Relaxed structures from a DFT study of Sb at the Σ5 (001) twist grain boundary in bcc Mo

They can include metastable forms and reference structures, such as a clean host or a free molecule. Learned potentials proposed many of the starting structures, and made any amorphous part.

A periodic cell (163 Mo and 1 Sb atoms), relaxed in r2SCAN with the first 32 atoms held:
164
Lattice="9.9636 0 0 0 9.9636 0 -1.9842 1.9842 26.1971" pbc="T T T"
Mo 8.542 0.077 0
Mo 5.398 1.915 0
Mo 3.56 5.059 0
Mo 0.416 6.897 0
Mo 2.547 2.244 0.391
Mo 6.412 4.729 0.389
Mo 7.529 7.226 0.391
Mo 1.431 9.711 0.389
Mo 3.637 0.346 1.726
Mo 0.344 1.646 1.73
Mo 8.619 5.328 1.726
Mo 5.326 6.629 1.73
Mo 7.367 2.426 1.924
Mo 4.48 3.487 1.946
Mo 1.596 4.55 1.923
Mo 2.384 7.408 1.924
Mo 9.462 8.469 1.946
Mo 6.578 9.532 1.923
Mo 4.986 2.981 24.251
Mo 1.066 5.079 24.274
Mo 3.925 5.868 24.273
Mo 0.004 7.963 24.251
Mo 6.049 10.062 24.274
Mo -1.057 10.85 24.273
Mo 1.845 2.138 24.471
Mo -1.837 3.827 24.467
Mo 6.827 7.12 24.471
Mo 3.145 8.81 24.467
Mo 6.228 4.914 25.808
Mo -1.239 6.03 25.807
Mo 1.246 9.896 25.808
Mo 3.743 11.012 25.807
Mo 8.487 0.496 3.414
Mo 5.454 1.497 3.403
Mo 2.482 2.453 3.392
Mo 9.463 3.488 3.4
Mo 6.478 4.521 3.39
Mo 3.505 5.478 3.413
Mo 0.472 6.48 3.404
Mo 7.463 7.434 3.393
Mo 4.481 8.47 3.398
Mo 1.497 9.504 3.39
Mo 3.483 0.49 4.949
Mo 0.49 1.505 4.937
Mo 8.466 5.47 4.939
Mo 5.475 6.486 4.942
Mo 7.464 2.491 4.986
Mo 4.48 3.487 4.991
Mo 1.494 4.482 4.992
Mo 2.486 7.472 4.977
Mo 9.465 8.467 4.999
Mo 6.478 9.464 4.987
Mo 5.471 1.496 6.524
Mo 2.485 2.494 6.53
Mo -0.495 3.49 6.534
Mo 6.472 4.48 6.53
Mo 0.489 6.484 6.536
Mo 7.462 7.471 6.543
Mo 4.479 8.466 6.518
Mo 1.482 9.473 6.523
Mo 3.485 5.474 6.552
Mo 8.464 10.456 6.554
Mo 0.476 1.5 8.076
Mo 7.473 2.486 8.102
Mo 4.486 3.494 8.135
Mo 1.482 4.499 8.145
Mo 8.453 5.479 8.095
Mo 5.477 6.477 8.084
Mo 2.488 7.465 8.083
Mo -0.51 8.454 8.144
Mo 6.482 9.468 8.142
Mo 3.477 10.47 8.096
Mo 5.503 1.516 9.609
Mo 4.521 8.451 9.611
Mo 1.437 9.453 9.614
Mo 2.477 2.571 9.664
Mo -0.491 3.483 9.67
Mo 6.455 4.492 9.67
Mo 3.474 5.441 9.71
Mo 0.502 6.48 9.658
Mo 7.49 7.524 9.719
Mo 8.442 10.409 9.727
Mo 0.495 1.514 11.136
Mo 5.484 6.457 11.145
Mo 2.608 7.512 11.146
Mo 7.578 2.553 11.181
Mo 8.371 5.403 11.173
Sb 3.369 10.398 11.229
Mo 4.677 3.307 11.387
Mo 1.287 4.682 11.404
Mo -0.259 8.284 11.404
Mo 6.196 9.658 11.456
Mo 2.413 2.76 12.676
Mo 3.546 5.2 12.694
Mo 7.449 7.732 12.66
Mo 8.472 10.184 12.659
Mo -0.416 3.009 13.127
Mo 6.403 4.933 13.09
Mo 4.775 7.849 13.315
Mo 1.169 10.041 13.32
Mo 6.744 2.062 13.499
Mo -0.744 5.914 13.485
Mo 1.812 7.035 13.469
Mo 4.206 10.907 13.637
Mo 4.851 3.137 14.849
Mo 1.161 4.833 14.811
Mo -0.109 8.101 14.829
Mo 6.12 9.808 14.839
Mo 7.983 3.989 15.042
Mo 4.057 6.048 15.041
Mo 6.953 6.879 15.037
Mo 3.001 8.954 15.001
Mo -0.962 11.038 15.036
Mo 1.925 1.922 15.053
Mo 6.945 1.985 16.511
Mo -0.006 3 16.518
Mo 2.997 3.981 16.528
Mo 6.001 4.963 16.531
Mo -0.946 5.976 16.508
Mo 1.97 6.976 16.496
Mo 4.99 7.979 16.538
Mo 7.987 8.958 16.517
Mo 1.01 9.944 16.538
Mo 4.024 10.956 16.541
Mo 2 1.983 18.111
Mo 4.981 2.987 18.056
Mo 7.982 3.98 18.108
Mo 1.013 4.98 18.051
Mo 3.995 5.975 18.099
Mo 6.984 6.963 18.102
Mo -0.004 7.969 18.051
Mo 2.994 8.958 18.098
Mo 5.997 9.954 18.06
Mo -0.986 10.958 18.095
Mo 1.999 6.971 19.646
Mo 6.979 1.987 19.651
Mo 0.006 2.985 19.658
Mo 2.997 3.976 19.658
Mo 5.991 4.975 19.667
Mo -0.985 5.973 19.658
Mo 4.989 7.968 19.665
Mo 7.98 8.957 19.653
Mo 1.008 9.955 19.669
Mo 3.993 10.953 19.663
Mo 4.989 2.985 21.202
Mo 1.003 4.98 21.207
Mo 3.991 5.968 21.216
Mo 0.006 7.965 21.201
Mo 5.986 9.962 21.21
Mo -0.99 10.95 21.216
Mo 1.99 1.987 21.257
Mo 7.989 3.976 21.257
Mo 6.972 6.968 21.254
Mo 3.007 8.958 21.257
Mo 6.978 2.007 22.785
Mo 0.007 2.983 22.794
Mo 2.998 3.957 22.791
Mo 6.024 4.98 22.806
Mo -1.027 5.967 22.802
Mo 1.996 6.988 22.784
Mo 4.987 7.965 22.795
Mo 7.98 8.939 22.789
Mo 1.041 9.961 22.806
Mo 3.953 10.948 22.802

A periodic cell (163 Mo and 1 Sb atoms), relaxed in r2SCAN with the first 32 atoms held:
164
Lattice="9.9636 0 0 0 9.9636 0 -1.9842 1.9842 26.1971" pbc="T T T"
Mo 8.542 0.077 0
Mo 5.398 1.915 0
Mo 3.56 5.059 0
Mo 0.416 6.897 0
Mo 2.547 2.244 0.391
Mo 6.412 4.729 0.389
Mo 7.529 7.226 0.391
Mo 1.431 9.711 0.389
Mo 3.637 0.346 1.726
Mo 0.344 1.646 1.73
Mo 8.619 5.328 1.726
Mo 5.326 6.629 1.73
Mo 7.367 2.426 1.924
Mo 4.48 3.487 1.946
Mo 1.596 4.55 1.923
Mo 2.384 7.408 1.924
Mo 9.462 8.469 1.946
Mo 6.578 9.532 1.923
Mo 4.986 2.981 24.251
Mo 1.066 5.079 24.274
Mo 3.925 5.868 24.273
Mo 0.004 7.963 24.251
Mo 6.049 10.062 24.274
Mo -1.057 10.85 24.273
Mo 1.845 2.138 24.471
Mo -1.837 3.827 24.467
Mo 6.827 7.12 24.471
Mo 3.145 8.81 24.467
Mo 6.228 4.914 25.808
Mo -1.239 6.03 25.807
Mo 1.246 9.896 25.808
Mo 3.743 11.012 25.807
Mo 8.49 0.496 3.413
Mo 5.456 1.496 3.406
Mo 2.482 2.451 3.395
Mo 9.465 3.486 3.404
Mo 6.482 4.523 3.389
Mo 3.507 5.474 3.41
Mo 0.474 6.479 3.404
Mo 7.464 7.438 3.392
Mo 4.48 8.467 3.401
Mo 1.496 9.505 3.392
Mo 3.486 0.489 4.942
Mo 8.466 5.468 4.947
Mo 5.475 6.486 4.938
Mo 0.493 1.503 4.96
Mo 7.469 2.488 4.983
Mo 4.481 3.486 5.004
Mo 1.497 4.482 4.991
Mo 2.488 7.474 4.987
Mo 9.465 8.468 4.997
Mo 6.481 9.463 4.997
Mo 5.476 1.494 6.541
Mo 2.491 2.488 6.54
Mo -0.494 3.485 6.529
Mo 6.479 4.487 6.531
Mo 0.493 6.476 6.527
Mo 7.465 7.479 6.545
Mo 4.479 8.466 6.536
Mo 1.489 9.47 6.524
Mo 8.47 10.458 6.549
Mo 3.494 5.467 6.552
Mo 0.496 1.494 8.124
Mo 7.47 2.492 8.102
Mo 1.498 4.505 8.147
Mo 8.454 5.483 8.092
Mo 5.478 6.476 8.092
Mo 2.503 7.466 8.098
Mo -0.503 8.443 8.149
Mo 3.485 10.458 8.094
Mo 4.493 3.484 8.153
Mo 6.466 9.464 8.151
Mo 5.478 1.494 9.648
Mo -0.497 3.535 9.626
Mo 0.497 6.475 9.617
Mo 1.492 9.414 9.618
Mo 2.547 2.561 9.671
Mo 6.456 4.484 9.672
Mo 3.477 5.436 9.721
Mo 7.482 7.511 9.718
Mo 4.503 8.466 9.678
Mo 8.408 10.387 9.677
Mo 5.48 6.475 11.14
Sb 0.499 1.49 11.166
Mo 7.591 2.557 11.169
Mo 8.355 5.397 11.197
Mo 2.6 7.548 11.192
Mo 3.367 10.39 11.171
Mo 4.734 3.285 11.404
Mo 1.252 4.792 11.445
Mo -0.255 8.152 11.447
Mo 6.226 9.665 11.405
Mo 2.45 2.793 12.65
Mo 3.573 5.192 12.68
Mo 7.386 7.759 12.678
Mo 8.508 10.157 12.654
Mo 6.35 4.975 13.155
Mo 4.614 7.976 13.152
Mo -0.325 3.046 13.293
Mo 1.316 9.912 13.305
Mo 6.76 2.052 13.475
Mo -0.788 5.945 13.493
Mo 1.791 7.008 13.492
Mo 4.203 10.902 13.477
Mo 4.848 3.113 14.828
Mo 1.123 4.849 14.837
Mo -0.122 8.097 14.843
Mo 6.117 9.835 14.823
Mo 1.949 1.908 15.023
Mo 7.964 3.987 15.027
Mo 4.045 6.06 15.03
Mo 6.92 6.887 15.03
Mo 3.002 8.964 15.026
Mo -0.949 11.04 15.023
Mo 6.943 1.984 16.5
Mo -0.006 3.003 16.521
Mo 2.991 3.981 16.509
Mo 5.981 4.96 16.52
Mo -0.962 5.978 16.516
Mo 1.964 6.971 16.511
Mo 4.984 7.988 16.514
Mo 7.974 8.965 16.508
Mo 1.008 9.946 16.527
Mo 4.023 10.963 16.505
Mo 4.975 2.987 18.048
Mo 1.996 1.985 18.094
Mo 7.974 3.982 18.1
Mo 1.009 4.977 18.055
Mo 3.993 5.972 18.088
Mo 6.975 6.971 18.096
Mo -0.008 7.971 18.052
Mo 2.992 8.961 18.099
Mo 5.989 9.96 18.051
Mo -0.992 10.959 18.086
Mo 6.974 1.99 19.644
Mo 2.992 3.978 19.649
Mo 1.993 6.972 19.647
Mo 7.974 8.959 19.648
Mo 0.002 2.985 19.656
Mo 5.986 4.975 19.661
Mo -0.992 5.973 19.656
Mo 4.984 7.969 19.655
Mo 1.004 9.957 19.662
Mo 3.991 10.956 19.652
Mo 4.986 2.984 21.197
Mo 0.999 4.981 21.205
Mo 3.988 5.969 21.211
Mo 0.004 7.966 21.198
Mo 5.981 9.964 21.204
Mo -0.994 10.951 21.211
Mo 1.988 1.988 21.252
Mo 7.985 3.977 21.255
Mo 6.969 6.971 21.252
Mo 3.004 8.959 21.255
Mo 6.976 2.007 22.782
Mo 0.004 2.983 22.791
Mo 2.997 3.957 22.787
Mo 6.021 4.981 22.803
Mo -1.03 5.966 22.8
Mo 1.994 6.988 22.782
Mo 4.986 7.965 22.791
Mo 7.978 8.94 22.787
Mo 1.039 9.962 22.803
Mo 3.953 10.948 22.8

A slab (163 Mo and 1 Sb atoms), relaxed in r2SCAN with the first 32 atoms held:
164
Lattice="9.9636 0 0 0 9.9636 0 0 0 38.3" pbc="T T F"
Mo 6.091 0.108 15.738
Mo 8.925 0.887 15.743
Mo 5.013 2.987 15.703
Mo 1.109 5.09 15.738
Mo 3.943 5.869 15.743
Mo 0.031 7.969 15.703
Mo 1.841 2.189 15.95
Mo 8.189 3.787 15.952
Mo 6.823 7.171 15.95
Mo 3.207 8.769 15.952
Mo 3.747 1.057 17.239
Mo 6.282 4.921 17.241
Mo 8.729 6.039 17.239
Mo 1.3 9.903 17.241
Mo 6.525 2.136 17.725
Mo 3.495 3.86 17.706
Mo 1.543 7.118 17.725
Mo 8.477 8.842 17.706
Mo 9.441 1.721 18.032
Mo 0.591 4.265 18.031
Mo 4.458 6.703 18.032
Mo 5.572 9.247 18.031
Mo 1.653 2.368 19.405
Mo 8.374 3.621 19.4
Mo 6.635 7.35 19.405
Mo 3.392 8.603 19.4
Mo 7.506 0.505 19.589
Mo 4.61 1.551 19.585
Mo 5.417 4.436 19.588
Mo 2.524 5.487 19.589
Mo 9.592 6.533 19.585
Mo 0.435 9.418 19.588
Mo 8.779 1.11 6.5
Mo 2.245 1.885 6.504
Mo 4.792 3.1 6.502
Mo 8.226 3.881 6.504
Mo 0.805 5.091 6.501
Mo 4.242 5.868 6.501
Mo 6.786 7.079 6.504
Mo 0.256 7.86 6.502
Mo 2.803 9.075 6.504
Mo 6.232 9.85 6.5
Mo 1.016 0.008 7.944
Mo 4.031 0.988 7.944
Mo 6.992 2 7.941
Mo 0.047 2.98 7.94
Mo 3.008 3.991 7.943
Mo 6.024 4.975 7.946
Mo 8.987 5.985 7.946
Mo 2.04 6.968 7.943
Mo 5.001 7.979 7.94
Mo 8.019 8.96 7.941
Mo 6.013 0.001 9.538
Mo 8.998 0.994 9.538
Mo 2.028 1.992 9.55
Mo 5.011 2.988 9.534
Mo 8.006 3.983 9.549
Mo 1.025 4.986 9.538
Mo 4.023 5.973 9.538
Mo 7.005 6.976 9.549
Mo 0.037 7.971 9.534
Mo 3.02 8.967 9.55
Mo 4.015 0.997 11.11
Mo 7.005 1.995 11.098
Mo 0.034 2.989 11.098
Mo 3.023 3.982 11.099
Mo 6.017 4.98 11.109
Mo 8.995 5.979 11.109
Mo 2.025 6.977 11.099
Mo 5.014 7.971 11.098
Mo 8.007 8.965 11.098
Mo 1.034 9.963 11.11
Mo 6.012 0.007 12.674
Mo 8.999 0.988 12.675
Mo 2.017 1.996 12.721
Mo 5.014 2.99 12.665
Mo 8.016 3.981 12.721
Mo 1.026 4.992 12.673
Mo 4.023 5.967 12.674
Mo 6.996 6.978 12.721
Mo 0.034 7.969 12.665
Mo 3.031 8.963 12.721
Mo 7.006 2.013 14.229
Mo 0.033 2.988 14.222
Mo 3.025 3.965 14.229
Mo 2.024 6.994 14.229
Mo 5.016 7.972 14.222
Mo 8.007 8.947 14.229
Mo 1.072 0.007 14.261
Mo 3.976 0.988 14.26
Mo 6.051 4.991 14.26
Mo 8.961 5.968 14.259
Mo 7.504 5.483 21.05
Mo 2.521 0.503 21.054
Mo 9.502 1.535 21.057
Mo 6.527 2.491 21.064
Mo 3.5 3.494 21.066
Mo 0.53 4.452 21.055
Mo 4.518 6.515 21.054
Mo 1.544 7.474 21.064
Mo 8.481 8.477 21.063
Mo 5.508 9.435 21.053
Mo 1.528 2.484 22.629
Mo 8.501 3.498 22.622
Mo 6.51 7.466 22.617
Mo 3.518 8.482 22.622
Mo 7.505 0.501 22.658
Mo 4.516 1.499 22.658
Mo 5.508 4.486 22.659
Mo 2.521 5.481 22.658
Mo 9.5 6.478 22.659
Mo 0.528 9.469 22.658
Mo 2.52 0.499 24.2
Mo 9.498 1.501 24.2
Mo 6.511 2.493 24.191
Mo 3.516 3.485 24.206
Mo 0.531 4.483 24.199
Mo 7.504 5.48 24.193
Mo 4.515 6.481 24.193
Mo 1.53 7.474 24.191
Mo 8.499 8.469 24.199
Mo 5.511 9.466 24.192
Mo 7.503 0.501 25.802
Mo 4.521 1.501 25.802
Mo 1.528 2.49 25.822
Mo 8.498 3.481 25.795
Mo 5.51 4.482 25.8
Mo 2.516 5.481 25.803
Mo 9.504 6.476 25.8
Mo 6.509 7.472 25.765
Mo 3.514 8.469 25.793
Mo 0.534 9.465 25.802
Mo 6.509 2.49 27.312
Mo 7.518 5.474 27.337
Mo 4.511 6.461 27.335
Mo 1.527 7.472 27.311
Mo 8.505 8.482 27.338
Mo 5.496 9.47 27.334
Mo 2.517 0.496 27.359
Mo 9.495 1.498 27.357
Mo 3.521 3.482 27.36
Mo 0.534 4.485 27.356
Mo 6.508 7.47 28.884
Mo 7.473 0.508 28.96
Mo 4.519 1.517 28.977
Mo 1.526 2.487 29.02
Mo 8.499 3.464 28.975
Mo 5.542 4.471 28.961
Mo 2.499 5.481 28.976
Mo 9.509 6.506 28.961
Mo 3.508 8.438 28.959
Mo 0.552 9.46 28.975
Mo 6.511 2.49 30.317
Mo 1.527 7.472 30.316
Mo 2.672 0.536 30.407
Mo 9.536 1.345 30.405
Mo 3.479 3.631 30.406
Mo 0.38 4.445 30.405
Mo 7.541 5.612 30.412
Mo 4.649 6.442 30.411
Mo 8.364 8.504 30.415
Mo 5.472 9.332 30.411
Mo 6.505 7.473 31.79
Sb 1.524 2.49 32.065

A slab (164 Mo and 1 Sb atoms), relaxed in r2SCAN with the first 32 atoms held:
165
Lattice="9.9636 0 0 0 9.9636 0 0 0 38.3" pbc="T T F"
Mo 6.091 0.108 15.738
Mo 8.925 0.887 15.743
Mo 5.013 2.987 15.703
Mo 1.109 5.09 15.738
Mo 3.943 5.869 15.743
Mo 0.031 7.969 15.703
Mo 1.841 2.189 15.95
Mo 8.189 3.787 15.952
Mo 6.823 7.171 15.95
Mo 3.207 8.769 15.952
Mo 3.747 1.057 17.239
Mo 6.282 4.921 17.241
Mo 8.729 6.039 17.239
Mo 1.3 9.903 17.241
Mo 6.525 2.136 17.725
Mo 3.495 3.86 17.706
Mo 1.543 7.118 17.725
Mo 8.477 8.842 17.706
Mo 9.441 1.721 18.032
Mo 0.591 4.265 18.031
Mo 4.458 6.703 18.032
Mo 5.572 9.247 18.031
Mo 1.653 2.368 19.405
Mo 8.374 3.621 19.4
Mo 6.635 7.35 19.405
Mo 3.392 8.603 19.4
Mo 7.506 0.505 19.589
Mo 4.61 1.551 19.585
Mo 5.417 4.436 19.588
Mo 2.524 5.487 19.589
Mo 9.592 6.533 19.585
Mo 0.435 9.418 19.588
Mo 8.779 1.109 6.5
Mo 2.245 1.885 6.504
Mo 4.792 3.1 6.502
Mo 8.226 3.881 6.504
Mo 0.806 5.091 6.501
Mo 4.242 5.868 6.501
Mo 6.786 7.078 6.505
Mo 0.256 7.859 6.502
Mo 2.803 9.074 6.504
Mo 6.232 9.85 6.5
Mo 1.016 0.008 7.944
Mo 4.031 0.988 7.944
Mo 6.993 1.999 7.941
Mo 0.047 2.98 7.94
Mo 3.008 3.991 7.943
Mo 6.024 4.974 7.946
Mo 8.987 5.984 7.946
Mo 2.04 6.968 7.943
Mo 5.001 7.979 7.94
Mo 8.019 8.96 7.941
Mo 6.013 0.001 9.538
Mo 8.999 0.994 9.538
Mo 5.011 2.988 9.534
Mo 8.006 3.983 9.549
Mo 1.025 4.986 9.538
Mo 4.023 5.973 9.538
Mo 7.005 6.976 9.549
Mo 0.037 7.971 9.534
Mo 3.02 8.967 9.55
Mo 2.028 1.992 9.55
Mo 4.015 0.997 11.111
Mo 7.005 1.995 11.098
Mo 0.034 2.988 11.098
Mo 3.023 3.982 11.099
Mo 6.017 4.98 11.109
Mo 8.995 5.979 11.109
Mo 2.025 6.977 11.099
Mo 5.014 7.971 11.098
Mo 8.007 8.965 11.098
Mo 1.034 9.962 11.111
Mo 6.012 0.007 12.674
Mo 8.999 0.988 12.675
Mo 2.017 1.996 12.721
Mo 5.014 2.99 12.665
Mo 8.016 3.981 12.721
Mo 1.026 4.992 12.673
Mo 4.023 5.967 12.674
Mo 6.996 6.978 12.721
Mo 0.034 7.969 12.665
Mo 3.031 8.963 12.721
Mo 7.006 2.013 14.229
Mo 0.033 2.988 14.222
Mo 3.025 3.965 14.23
Mo 2.024 6.994 14.23
Mo 5.016 7.972 14.222
Mo 8.007 8.947 14.229
Mo 1.072 0.007 14.261
Mo 3.976 0.988 14.26
Mo 6.051 4.991 14.26
Mo 8.961 5.968 14.259
Mo 2.523 0.503 21.051
Mo 9.501 1.536 21.056
Mo 6.527 2.493 21.067
Mo 3.499 3.494 21.064
Mo 0.528 4.455 21.054
Mo 7.505 5.484 21.052
Mo 4.519 6.516 21.054
Mo 1.545 7.474 21.066
Mo 8.482 8.478 21.063
Mo 5.512 9.436 21.056
Mo 1.528 2.486 22.62
Mo 8.499 3.501 22.624
Mo 6.511 7.468 22.622
Mo 3.519 8.483 22.619
Mo 7.505 0.504 22.659
Mo 4.52 1.501 22.658
Mo 5.51 4.488 22.656
Mo 2.523 5.486 22.657
Mo 9.5 6.482 22.656
Mo 0.527 9.471 22.658
Mo 2.522 0.5 24.193
Mo 9.496 1.503 24.202
Mo 6.512 2.494 24.201
Mo 3.519 3.489 24.202
Mo 0.53 4.486 24.194
Mo 7.502 5.481 24.198
Mo 4.516 6.486 24.197
Mo 1.529 7.477 24.194
Mo 8.498 8.472 24.201
Mo 5.514 9.47 24.197
Mo 7.504 0.507 25.817
Mo 4.525 1.501 25.801
Mo 1.529 2.493 25.778
Mo 8.499 3.488 25.801
Mo 5.516 4.488 25.801
Mo 2.52 5.487 25.801
Mo 9.501 6.48 25.798
Mo 6.511 7.478 25.785
Mo 3.515 8.475 25.788
Mo 0.528 9.469 25.803
Mo 2.52 0.493 27.332
Mo 6.508 2.502 27.337
Mo 3.526 3.493 27.343
Mo 0.528 4.495 27.336
Mo 7.5 5.471 27.347
Mo 4.504 6.483 27.344
Mo 1.533 7.469 27.311
Mo 8.515 8.461 27.347
Mo 5.51 9.475 27.349
Mo 9.491 1.501 27.364
Mo 1.538 2.503 28.889
Mo 6.508 7.469 28.902
Mo 7.484 0.502 28.98
Mo 4.511 1.52 28.966
Mo 8.497 3.47 28.991
Mo 5.516 4.513 28.977
Mo 2.505 5.485 28.991
Mo 9.525 6.484 28.96
Mo 3.503 8.453 28.959
Mo 0.555 9.473 28.972
Mo 1.512 7.488 30.314
Mo 2.53 0.61 30.401
Mo 6.485 2.449 30.371
Mo 3.433 3.506 30.415
Mo 0.537 4.351 30.408
Mo 7.478 5.603 30.418
Mo 4.627 6.486 30.432
Mo 8.437 8.433 30.421
Mo 5.497 9.378 30.429
Mo 9.599 1.481 30.512
Mo 1.529 2.47 31.797
Mo 6.534 7.498 31.822
Sb 7.514 0.496 32.149

A slab (164 Mo and 1 Sb atoms), relaxed in r2SCAN with the first 32 atoms held:
165
Lattice="9.9636 0 0 0 9.9636 0 0 0 38.3" pbc="T T F"
Mo 6.091 0.108 15.738
Mo 8.925 0.887 15.743
Mo 5.013 2.987 15.703
Mo 1.109 5.09 15.738
Mo 3.943 5.869 15.743
Mo 0.031 7.969 15.703
Mo 1.841 2.189 15.95
Mo 8.189 3.787 15.952
Mo 6.823 7.171 15.95
Mo 3.207 8.769 15.952
Mo 3.747 1.057 17.239
Mo 6.282 4.921 17.241
Mo 8.729 6.039 17.239
Mo 1.3 9.903 17.241
Mo 6.525 2.136 17.725
Mo 3.495 3.86 17.706
Mo 1.543 7.118 17.725
Mo 8.477 8.842 17.706
Mo 9.441 1.721 18.032
Mo 0.591 4.265 18.031
Mo 4.458 6.703 18.032
Mo 5.572 9.247 18.031
Mo 1.653 2.368 19.405
Mo 8.374 3.621 19.4
Mo 6.635 7.35 19.405
Mo 3.392 8.603 19.4
Mo 7.506 0.505 19.589
Mo 4.61 1.551 19.585
Mo 5.417 4.436 19.588
Mo 2.524 5.487 19.589
Mo 9.592 6.533 19.585
Mo 0.435 9.418 19.588
Sb 4.013 1 4.839
Mo 2.062 2.145 6.489
Mo 5.157 2.947 6.49
Mo 7.854 4.155 6.521
Mo 0.856 4.808 6.514
Mo 7.151 7.142 6.525
Mo 0.211 7.801 6.517
Mo 2.877 9.012 6.488
Mo 5.962 9.822 6.488
Mo 9.005 0.996 6.561
Mo 4.032 5.976 6.561
Mo 1.007 0.016 7.919
Mo 4.02 0.996 7.9
Mo 7.031 1.979 7.915
Mo 9.962 2.971 7.943
Mo 3.039 4.01 7.918
Mo 6 5.017 7.947
Mo 9.002 5.979 7.948
Mo 2.045 6.941 7.943
Mo 5.002 7.949 7.915
Mo 8.04 8.984 7.942
Mo 6.007 0 9.525
Mo 2.03 1.999 9.537
Mo 5.021 2.985 9.524
Mo 1.025 4.971 9.543
Mo 0.049 7.968 9.54
Mo 3.019 8.971 9.537
Mo 9.001 0.994 9.577
Mo 7.991 3.988 9.556
Mo 4.022 5.976 9.577
Mo 7.013 6.99 9.558
Mo 1.036 0.005 11.098
Mo 4.016 0.998 11.09
Mo 7.008 1.99 11.088
Mo 0.031 2.986 11.095
Mo 3.032 3.982 11.088
Mo 6.014 4.984 11.106
Mo 8.998 5.98 11.117
Mo 2.029 6.974 11.094
Mo 5.009 7.972 11.089
Mo 8.011 8.968 11.094
Mo 6.01 0.012 12.667
Mo 9.003 0.987 12.687
Mo 2.017 1.996 12.716
Mo 5.013 2.988 12.659
Mo 8.015 3.98 12.721
Mo 1.03 4.992 12.673
Mo 4.022 5.968 12.688
Mo 6.998 6.979 12.721
Mo 0.035 7.973 12.665
Mo 3.036 8.964 12.715
Mo 7.004 2.012 14.226
Mo 0.035 2.99 14.221
Mo 3.026 3.963 14.225
Mo 2.025 6.994 14.228
Mo 5.016 7.974 14.218
Mo 8.007 8.947 14.227
Mo 1.073 0.009 14.256
Mo 3.979 0.986 14.256
Mo 6.053 4.991 14.258
Mo 8.96 5.968 14.26
Mo 2.522 0.504 21.052
Mo 9.501 1.537 21.054
Mo 6.526 2.494 21.066
Mo 3.499 3.496 21.064
Mo 0.528 4.455 21.055
Mo 7.504 5.486 21.051
Mo 4.519 6.518 21.054
Mo 1.544 7.476 21.066
Mo 8.481 8.478 21.064
Mo 5.51 9.437 21.055
Mo 1.528 2.488 22.621
Mo 8.499 3.503 22.622
Mo 6.51 7.47 22.621
Mo 3.517 8.485 22.622
Mo 7.503 0.505 22.658
Mo 4.517 1.502 22.659
Mo 5.509 4.49 22.658
Mo 2.521 5.487 22.658
Mo 9.499 6.484 22.659
Mo 0.527 9.472 22.658
Mo 2.521 0.503 24.197
Mo 9.496 1.506 24.197
Mo 6.511 2.498 24.196
Mo 3.517 3.491 24.203
Mo 0.531 4.49 24.196
Mo 7.503 5.485 24.197
Mo 4.514 6.488 24.197
Mo 1.529 7.48 24.196
Mo 8.499 8.473 24.203
Mo 5.513 9.472 24.196
Mo 7.502 0.508 25.804
Mo 4.522 1.503 25.803
Mo 1.528 2.497 25.783
Mo 8.497 3.492 25.796
Mo 5.511 4.489 25.803
Mo 2.52 5.49 25.804
Mo 9.504 6.485 25.803
Mo 6.509 7.479 25.783
Mo 3.515 8.474 25.796
Mo 0.529 9.471 25.803
Mo 2.521 0.495 27.345
Mo 9.487 1.502 27.342
Mo 6.509 2.498 27.318
Mo 3.529 3.493 27.345
Mo 0.53 4.501 27.342
Mo 7.503 5.477 27.345
Mo 4.505 6.484 27.342
Mo 1.527 7.48 27.318
Mo 8.511 8.475 27.345
Mo 5.512 9.483 27.342
Mo 1.526 2.497 28.9
Mo 6.508 7.479 28.9
Mo 7.484 0.514 28.983
Mo 4.524 1.522 28.985
Mo 8.492 3.476 28.983
Mo 5.531 4.482 28.982
Mo 2.502 5.496 28.983
Mo 9.506 6.504 28.985
Mo 3.51 8.457 28.983
Mo 0.549 9.464 28.982
Mo 6.509 2.5 30.324
Mo 1.527 7.482 30.325
Mo 2.535 0.636 30.423
Mo 9.626 1.488 30.422
Mo 3.389 3.51 30.424
Mo 0.514 4.363 30.42
Mo 7.517 5.617 30.423
Mo 4.644 6.47 30.422
Mo 8.37 8.492 30.424
Mo 5.496 9.344 30.42
Mo 1.526 2.501 31.806
Mo 6.507 7.482 31.806
